With r2SCAN meta-GGA, we obtain for LiAg₃TiSe₂S₂ [Cmm2] (remark: doubtful: the cell and its end members may not have kept one structure) an energy of mixing from LiAg3TiSe4 and LiAg3TiS4 in the P-43m structure of -0.847 meV/atom.